DFT results

Crystal; System; Functional; Remark; Result
clean Si(001)-(2×1) surface with Sb as the topmost atomic layer; neutral S atom on Si's site, 2.36 nm² simulation cell; rev-vdW-DF2//r2SCAN+rVV10; "r2SCAN+rVV10 missed its lab check; may include the trapping of the dopant's carrier"; "segregation energy to the 4th atomic layer from the 9th, under a dimer row (negative = energetically favored) 0.08 eV; segregation energy from the ninth to the sixth atomic layer, negative if favourable -0.02 eV"
clean silicon (001) 2×1 surface under an equibiaxial in-plane strain of +1.5%; neutral Al atom on Si's site, 2.44 nm² simulation cell; rev-vdW-DF2//r2SCAN+rVV10; "r2SCAN+rVV10 missed its lab check; a bare dimer is flat rather than buckled in some state; includes a rearrangement of the surface; may include the trapping of the dopant's carrier; on this stretched face a flat dimer may be lower"; segregation energy to the 4th atomic layer from the 9th, under a dimer row (negative = energetically favored) -0.06 eV